Compound & Symmetry & System & Functional & Result & experiment \\
\hline
corundum-type vanadium sesquioxide & - & - & r2SCAN meta-GGA & volumetric mass density 5.02 g/cc; decomposition energy (negative if stable) -38 meV per atom; atomization energy per atom 6.23 eV/atom; DOS at the Fermi level 0.44 per eV per atom & density = 4.843 g/cm³ (295.2 K), cohesive energy = 6.2 eV per atom (heat of atomization of crystalline solid) \\
Ba$_4$Sr$_{12}$LaAsS$_{16}$ & P-1 & - & r²SCAN+rVV10 & B$_0$ 52 GPa & - \\
KNb$_3$Cl$_8$ & P3m1 & - & r²SCAN+rVV10 & magnetization M 0.00 μB/atom & - \\
Ti$_7$WRu$_6$ & R-3 & - & r2SCAN meta-GGA & mean atomic volume 14.6 Å³/atom & - \\
ZrTi$_7$O$_{16}$ & C2/m & - & r2SCAN meta-GGA & enthalpy of formation -3.36 eV/atom & - \\
Fe$_2$Pd$_5$Au$_2$ & C2/m & - & r2SCAN meta-GGA & magnetization M 0.88 μB/atom & - \\
V2Ag6C & R-3m & (0001) surface & r2SCAN meta-GGA & meta-GGA (r2SCAN) adsorption energy for *O 1.92 eV & - \\
Ag$_2$PbAl$_2$Sn$_3$S$_8$ & P2$_1$ & - & r²SCAN+rVV10 & shear modulus μ 18 GPa; Young's modulus E 46 GPa & - \\